Simulation summary

crystal; functional; remark; push-out rate per path for descending the step at 25 °C [s⁻¹]; push-out rate per path for descending the step at 100 °C [s⁻¹]; push-out rate per path for descending the step at 250 °C [s⁻¹]; push-out rate per path for descending the step at 400 °C [s⁻¹]
Mg/Ti(0001) (single adatom, B step, triangular microfacet); transition-state theory on PBEsol; "the same calculation in r2SCAN+rVV10 missed its lab check on barriers; the program warned about an electronic state; the prefactor is assumed, and may be tenfold off"; 320; 32000; 6e+06; 1.1e+08